trigonal K3O8PuV2 (space group P-3m1, #164)
functional: DFT (r2SCAN)
mean electron effective mass: 1.80 electron masses

monoclinic BaIn2O10Si3 (space group P21/m, #11)
functional: DFT (r2SCAN)
mean electron effective mass: 0.44 electron masses